Simulation summary

a-SiO₂ (4.1 OH/nm²), reaction O-H* + Ru(EtCp)2 → O-Ru(EtCp)* + EtCpH (Ru(EtCp)2 = bis(ethylcyclopentadienyl)ruthenium) at a full inhibitor layer of methanesulfonic acid (bound by MeSO3H + OH* → CH3SO3* + H2O; 3.4 per nm²), less one molecule per cell,, 1.45 nm² supercell / r²SCAN+rVV10 (remark: not checked against measurements; one patch of a glass that a learned potential made; the slab has a lower form) / reaction energy from the separated reactants to the adsorbed products 1.09 eV / ΔE_r for non-interacting reactants going to non-interacting products 1.69 eV
β-Si₃N₄(0001) with surface group densities of 6.0 nm⁻² for OH and 6.0 nm⁻² for NH, etch step (*N)2(*NH)Si(OH) + HF(g) → (*N)2(*NH)SiF + H2O(g) (HF replacing OH, with a neighbouring group of the surface as the proton's relay), 1.50 nm² surface cell / rev-vdW-DF2//r²SCAN+rVV10 (remark: r2SCAN+rVV10 missed its lab check on barriers; a higher saddle may lie on the way; the saddle covers only a later part of the step; the surface is metastable, as it has a lower form) / activation energy from the adsorbed state 1.76 eV / transition-state energy minus the sum of the isolated reactant energies 1.22 eV
InGaZnO₄ quenched into the amorphous state at 3 K ps⁻¹, O atom (bonded to 2 In and 1 Zn; 3.58 Å from the defect) at an O vacancy holding two H (charge 0; as two H on metals; the missing O was bonded to 2 In and 1 Zn; nearest metals In at 2.0 Å, In at 2.1 Å, Zn at 2.2 Å, Ga at 2.9 Å and Zn at 3.3 Å) / LAK on r²SCAN geometries (remark: such values missed their lab check; a learned potential made the glass; the sign means little, as η is near 1) / ¹⁷O quadrupolar coupling constant C_Q 4.44 MHz
wurtzite-type GaN with magnesium substituted on 8.33% and zirconium on 8.33% of the cation sites, (0001) film, ε_xx = ε_yy = -2%, single SQS cell (Ga₄₀Mg₄Zr₄N₄₈), single ferroelectric domain / PBEsol (remark: the same calculation in r2SCAN+rVV10 missed its lab check) / d33,f along the film normal 2.65 pm/V
subsurface interstitial O under the W(110) surface, 1.8 O atoms/nm², most stable site 2.15 to 4.3 Å deep / BEEF-vdW on rescaled rev-vdW-DF2 geometries (remark: the same calculation in rev-vdW-DF2 missed its lab check on pure metals) / ΔE_abs of O vs. gas-phase H₂O − H₂ (negative = exothermic) 3.19 eV / energy referenced to oxygen adsorbed on the surface 4.98 eV
Mo(110), with half a layer of O in threefold hollows (2×1), reaction aniline → NHPh* + H* (by N-H scission, on the surface's metal atoms), 1.12 nm² cell / r²SCAN+rVV10 (remark: not checked against measurements) / reaction energy from the separated reactants to the adsorbed products -1.77 eV
a free-standing (010) film of 6 cation layers cut from antipolar orthorhombic (Pbca) HfO2, indexed on a 10.0 × 5.2 × 5.0 Å cell, at +1.5% biaxial strain, bare / one-shot HSE06 on r²SCAN+rVV10 orbitals and geometries (remark: not checked against measurements; the k-mesh can miss a band edge) / ionisation energy I (mean of top and bottom faces) 9.13 eV / depth of the conduction band minimum below the vacuum level, averaged over both faces 3.35 eV / calculated E_g (counting any surface states) 5.79 eV
the reaction AlHF2* → AlF2* + H* on Ir(111) / optB88-vdW//rev-vdW-DF2 (remark: the same calculation in rev-vdW-DF2 missed its lab check; a bond is so stretched that an adsorbate may be little more than its pieces; no saddle was found on the path) / peak energy of the proposed reaction pathway with respect to the adsorbed reactant 0.23 eV
otherwise H-covered Si(001)-2×1, band of the O-H stretch of OH bonded to Ge (one mode per cell) at the reacting site after the step H2O(g) → OH* + H* (at the two atoms of one dimer (bare Ge and bare Ge)), 2.4 nm² cell / rev-vdW-DF2 (remark: the product may have lower forms) / harm. freq. 3653 cm^-1
dissociative attachment process e + RuClBr₂ → Br + RuClBr⁻ in the gas phase / r²SCAN-D4//ωB97X-D3(BJ) (remark: not checked against measurements) / thermodynamic energy threshold E_thr at 0 K -0.16 eV
Cu in Fm3̄m, vacancy-trapped boron, vacancies in thermal equilibrium, B₂H₆ and H₂ partial pressures of 1 bar each, neglecting compound formation / r²SCAN+rVV10 on rescaled r²SCAN geometries (remark: not checked against measurements) / log10 of the boron solubility (atoms per host atom) at 100 °C -13.8 / log10 of the boron solubility (atoms per host atom) at 400 °C -4.5
Co(CH3C(O)CHC(CH2)O)(acac)2 adsorbed on Si-terminated CoSi2(111), acac: acetylacetonate / r²SCAN+rVV10//rev-vdW-DF2 (remark: the same calculation in rev-vdW-DF2 missed its lab check; some starts fell apart, so it may be short-lived) / formation energy relative to Co(s), CH₄(g), H₂O(g) and H₂(g) 15.87 eV
Ge, complex formed by interstitial F and interstitial O, ground-state configuration in each charge state / HSE06 / thermodynamic transition level ε(+1/-1) relative to the valence band maximum at a hydrostatic volumetric strain of -1.5% 0.169 eV / thermodynamic transition level ε(+1/-1) relative to the valence band maximum at a hydrostatic volumetric strain of +1.5% 0.232 eV / charge transition level ε(+1/-1) relative to the VBM at -2% biaxial strain in the (001) plane, most favorable defect orientation 0.053 eV / charge transition level ε(+1/-1) relative to the VBM at +2% biaxial strain in the (001) plane, most favorable defect orientation 0.079 eV / Fermi level above E_V at which the stable charge state changes between +1 and -1, for the lowest-energy defect orientation at -1% strain under uniaxial stress along [110] 0.120 eV / Fermi level above E_V at which the stable charge state changes between +1 and -1, for the lowest-energy defect orientation at +1% strain under uniaxial stress along [110] 0.169 eV
α-Al₂O₃ in R3̄c, complex formed by a Mg dopant on an Al site and interstitial H, charge +2, spin 1, about C1 symmetry, nucleus: O with 4 Al at 1.87 to 2.02 Å, 2.48 Å from the atom with the most spin / r²SCAN on HSE06 geometries / C_Q(¹⁷O) -1.08 MHz / spin density integrated over the atom's Voronoi cell 0.152 electrons
bare Rh(111), reaction TiCl4 → TiCl3* + Cl* (dissociative adsorption), 0.99 nm² cell / r²SCAN+rVV10 (remark: r2SCAN+rVV10's magnetism here may be an artefact) / R(Ti-Cl) in the transition-state geometry, bond broken 2.93 Å / lower bound on the TS imaginary frequency 98 cm^-1
polar orthorhombic (space group No. 29) ZrO₂ with La on 6.25% of cation sites, compensating V_O on 1.56% and uncompensated V_O on 1.56% of O sites, fully relaxed, single Zr₃₀La₂O₆₂ SQS / r²SCAN+rVV10 / density 6.036 g/cm^3